{"formula": "an extra Sn atom in amorphous silicon oxycarbide with 9% C and no H", "case": "charge +1, mean over cells' lowest sites", "xc": "DFT-r2SCAN", "remark": "this method missed its lab check; the glass is a bond-switching model", "distance from Sn to its nearest atom [Å]": 2.23}